Simulation summary

formula; symmetry; case; method; remark; equilibrium activation energy for diffusion by the V vacancy mechanism, relative to its most stable site (V-rich limit) [eV]; equilibrium activation energy for diffusion by the V vacancy mechanism, relative to its most stable site (N-rich limit) [eV]
VN; P-6m2; dissolved Rh, rich limits set by the pure elements or spontaneous vacancies, ignoring other compounds; PBEsol on r2SCAN geometries; the same calculation in r2SCAN missed its lab check; 7.17; 4.42